First-principles data

Compound, Symmetry, Method, Electron MFP at 300 K [nm]
CaNi2Si2, I4/mmm, "phonons alone in PBEsol, at 300 K", 8.3